compound & system & theory & remark & Cu-P distance in the transition state (breaking bond) [Å] & magnitude of the transition state's imaginary frequency (rigid slab) [cm-1] & net Bader charge on the adsorbate in the transition state [e] & zero-point correction to the forward barrier [eV] \\
\hline
reaction Cu(P(CH3)3)(acac)* → Cu(acac)* + P(CH3)3* on Al-terminated θ-CuAl2(001) & acac: acetylacetonate & rev-vdW-DF2 & the barrier may be far too high, as the path may not begin at the reactant's lowest pose & 3.51 & 53 & -3.34 & -0.03 \\